Simulation summary

Task: estimate the DFT-LDA result for SSe3Te2Zn6 (P3m1, no. 156).
Answer: hole mass (harmonic mean over directions) 0.230 m_e

Task: estimate the GGA-PBEsol result for a sheet of MnCl3.
Answer: net magnetic moment 1.00 μB per atom

Task: estimate the GGA-PBE result for O3SiZn (C2/m, no. 12) (-1.6% isotropic strain within the (010) plane).
Answer: lattice constant a 12.12 Å, lattice constant b 2.886 Å, lattice constant c 5.727 Å, density 4.873 g/cm³, mean distance to the nearest neighbour 1.769 Å and shortest distance from Zn to its first shell of neighbours 1.908 Å
When unstrained O3SiZn (amorphous) is measured, the density is 3.86 g/cm³ (glass).

Q: What does RPBE give for hP12-B2W (P63/mmc, no. 194) (under 8 GPa pressure)?
A: The density of states within about 0.4 eV of the Fermi level is 0.265 states/eV per atom.

Task: estimate the CHGNet 0.3.0 (machine-learned potential) result for AlC2GaW4 (P-6m2, no. 187) ([0001] axis strained uniaxially by -1%).
Answer: volume 13.4 Å³ per atom

Q: What does revPBE give for F4MnTl (P-43m, no. 215) (remark: doubtful: it includes the strain energy of another functional's geometry)?
A: The formation energy is -2.12 eV per atom.

Q: What does GGA-PBEsol give for GaAlSb2 (P3m1)?
A: The volume is 28.8 Å³ per atom.

Q: What does SevenNet-0 (machine-learned potential) give for CoGePdSi (Pmn21, no. 31) (remark: doubtful: it relaxed to a cell whose proportions differ from the given one's by over 8%)?
A: The bulk modulus is 154 GPa.